Calculated properties

With DFT (r2SCAN), we obtain for hexagonal magnesium vanadium sulfide MgV₂S₃ [P6₃/mmc] a calculated electronic band gap of 1.58 eV.